{"formula": "RbAgBrI", "sg": "R3m", "xc": "PBE0@PBE", "computed E_gap [eV]": 3.99}
{"formula": "MgZn₂S₃", "sg": "P3m1, trigonal", "case": "+3% biaxial strain in the (0001) plane", "xc": "LDA", "remark": "without LO-TO splitting", "highest-frequency Γ mode without LO–TO splitting [cm^-1]": 374}